Within r²SCAN, Zr2PbN [#194] is found to have a cell volume per atom of 17.9 A^3/atom.